Computed values

r²SCAN+rVV10 predicts that Cs2LiYH6 (No. 225) has a calculated band gap of 3.04 eV. r²SCAN+rVV10 gives NdIrPt2Be2 (No. 191) (remark: 4f levels left out) a calculated band gap of 0.00 eV. hybrid DFT (HSE06) predicts that Ti2O3(OH)2·2H2O (No. 8) has a calculated band gap of 4.57 eV. r²SCAN+rVV10 gives TlCdCl3 (Pnma) a calculated band gap of 3.49 eV.